DFT results

[r2SCAN] phi-AgIn2 in I4/mcm, tetragonal: formation energy = -0.04 eV/atom
[PBEsol] Hf3W3C5 in Cm, monoclinic: formation energy = -0.54 eV/atom
[PET-OMAD-S (machine-learned potential)] In4SbAsP2 in P-42m: formation energy = -0.14 eV/atom
[PBE+D3] α-SnO in P4/nmm, sheet, 1 layer: formation energy = -1.12 eV/atom
[PBEsol] WMoS4 in Cmmm: formation energy = -0.52 eV/atom
[LDA] Na2PtH6 in Fm-3m: formation energy = -0.49 eV/atom
[PET-OMat-S (machine-learned potential)] ZrSnS2TeSe, two-dimensional crystal: formation energy = -0.78 eV/atom
[PBEsol] Hf3ZrS12, sheet: formation energy = -1.28 eV/atom
[PBE] rock-salt zirconium carbide in Fm-3m, cubic: formation energy = -0.93 eV/atom [experimental value: formation enthalpy = -45 kcal/mol (298 K)]
[PBE] B4PN3 in P-43m, cubic: formation energy = -0.53 eV/atom
[r2SCAN] alpha-sodium disulfide: formation energy = -1.02 eV/atom [experimental value: formation enthalpy = -412.1 kJ/mol for Na2S2, or -1.068 eV/atom]
[PBE] HfSSe in C2/m, monoclinic, two-dimensional crystal, 1 layer (remark: doubtful: it includes the strain energy of another functional's geometry): formation energy = -1.52 eV/atom